{"compound": "Tl2AgAl3F12", "space_group": "No. 166", "method": "r²SCAN", "Al–F nearest-neighbor distance [angstrom]": 1.77, "Ag–F nearest-neighbor distance [angstrom]": 2.48, "Tl–F nearest-neighbor distance [angstrom]": 2.63}